Calculated properties

We ran GGA-PBEsol on BaSrCa3Te5 [Cm] and found that its total (electronic + ionic) dielectric constant is 12.8.
When Na₂CdSnCl₆ [R3, No. 146] is calculated with PET-MAD-S 1.6 (machine-learned potential), the ΔE_f is -1.58 eV atom⁻¹.